[r2SCAN] RhNbO4 (space group Cmmm): atomic volume = 11.2 A^3/atom
[PBE] Re3Te2S2Cl (space group P-1): atomic volume = 26.8 A^3/atom
[r2SCAN] Ba5Te3I4 (space group C2/m): atomic volume = 52.7 A^3/atom
[r2SCAN] Mn3CoAs2 (space group P4/nmm): atomic volume = 14.7 A^3/atom
[r²SCAN+rVV10] Mn2PdO4 (space group P21/c): atomic volume = 10.4 A^3/atom
[r2SCAN] Sr2FeNbO6 (space group Fm-3m): atomic volume = 12.6 A^3/atom
[HSEsol] Mg4CdS5 (space group C2/m): atomic volume = 17.8 A^3/atom
[r2SCAN] Sr2TiTaO6 (space group I4/m): atomic volume = 12.5 A^3/atom